DFT results

compound & space group & system & method & remark & result \\
\hline
InBiO4 & P2/c, no. 13 & point defect Zn_{In}, 1 in 4 & DFT (LDA) & doubtful: a missing or small moment may come from starting with too little spin, or none & net spin moment of the cell 0.000 μB; largest spin moment on one atom 0.000 μB \\
VRh & Cmmm & (100) surface, 14.4 Å film & DFT-HSE06 & - & density of states within about 0.2 eV of the Fermi level 0.566 states/eV per atom \\
In4AlP2Sb3 & Cm, no. 8 & - & DFT-PBEsol & - & lowest optical phonon at the zone centre (negative if imaginary) 34.34 cm⁻¹ \\
La5Ru2Zn & Fmmm & Hf substituting for La (3-fold site), 1 in 20 & DFT-HSE06 & doubtful: it includes the strain energy of another functional's geometry & substitution energy 0.59 eV \\
Pd5BiSe2 & I4/mmm & sheet, 2 layers & r2SCAN+SOC & doubtful & density of states within about 0.2 eV of the Fermi level 0.549 states/eV per atom \\
W2Cr & Cmcm, no. 63 & - & MACE-MPA-0 (machine-learned potential) & without LO-TO splitting & top optical phonon 288 cm⁻¹ \\
Ag5Al (10-10) & P-62m, no. 189 & 8.6 Å film & PET-OMat-S (machine-learned potential) & - & surface energy 0.89 J/m² \\
Ir6CoGa5 & Immm, no. 71 & - & MACE-MPA-0 (machine-learned potential) & - & volume 14.0 Å³ per atom \\
Tl2Se5 & - & (010) film, about 12 Å thick, with S for the outermost Se & DFT-r2SCAN & - & computed smallest direct gap 0.671 eV \\
V2S3 (10-11) & R-3c, no. 167 & 4.6 Å film & TM & doubtful: it includes the strain energy of another functional's geometry & surface energy 0.67 J/m² \\
W9NiSi6 & C2, no. 5 & point defect V_{Si}× (next to 2 Si and 8 W), 32-atom cell, from the pure elements & DFT-r2SCAN & - & defect formation energy 1.62 eV \\
La4Pt3Zn & Pmm2, no. 25 & point defect V_{Pt}× (site 1 of 3), 32-atom cell & DFT-PBEsol & - & density of states within about 0.4 eV of the Fermi level 0.849 states/eV per atom \\
PdNi3Se6 & R3 & neutral Ni vacancy (site 3 of 3), 30-atom cell & DFT-r2SCAN & - & mean outward shift of the defect site's first shell of neighbours -0.001 Å; largest shift of a host atom 0.177 Å \\
RhPdNi2Ge2 & P4mm & neutral Pd-on-Ge antisite (next to 4 Ni, 4 Pd and 1 Rh), 24-atom cell, from the pure elements & DFT-r2SCAN & - & defect formation energy 2.93 eV \\
La2IrPd3Ga4 & P-4m2, no. 115 & point defect Pd_{i}×, 30-atom cell & DFT-r2SCAN & - & largest shift of a host atom 0.483 Å \\
Sc5S2 (001) & C2/c, no. 15 & 12.4 Å film & HISS & - & density of states within about 0.2 eV of the Fermi level 0.692 states/eV per atom \\
Y8Si3Te3Se & R-3m, no. 166 & point defect Se_{i}×, 30-atom cell, from the pure elements & DFT-r2SCAN & - & defect formation energy -5.09 eV \\
Y6ScAlN8 & R-3m, no. 166 & point defect V_{N}× (site 1 of 4), 48-atom cell, from the pure elements & PET-MAD-S 1.6 (machine-learned potential) & - & defect formation energy 3.94 eV \\
CoPdAu2Sn4 & C2/m & (010) surface, 4.1 Å film & WC & doubtful & density of states within about 0.2 eV of the Fermi level 0.584 states/eV per atom \\
pseudobrookite-type MgTi2O5 & - & point defect Ca_{Ti}, 1 in 12 & DFT-PBEsol & - & substitution energy 6.14 eV \\
Mg6Ga2N & Fm-3m & (111) surface, 5.0 Å film & r2SCAN+D3(BJ)+SOC & doubtful: it includes the strain energy of another functional's geometry & surface energy 0.91 J/m² \\
Hf4GaN2 & P21/m & neutral N-on-Ga antisite, 28-atom cell & vdW-DF2 & - & density of states within about 0.4 eV of the Fermi level 0.331 states/eV per atom \\
Ag2HfCl6 & - & point defect V_{Cl}× in a sheet, 36-atom cell & DFT-r2SCAN & - & height between the outermost atoms 4.386 Å; mean outward shift of the defect site's first shell of neighbours 0.486 Å; largest shift of a host atom 1.153 Å \\
Pt2Sn3 & P63/mmc, no. 194 & - & DFT (LDA) & - & density of states within about 0.4 eV of the Fermi level 0.323 states/eV per atom \\